baddeleyite-type HfO₂, C replacing O, 3-coordinate O site, mean O–Hf bond length 2.08 Å, spin-only moments 1 μB (charge +3) and 0 μB (charge +2)
functional: hybrid DFT (HSE06)
remark: it has rearranged away from the named sites; one charge is never the lowest (negative U); the spin is unsure
triple donor level (3+/2+) above E_v: 3.00 eV
triple donor level (3+/2+) below E_c: 2.72 eV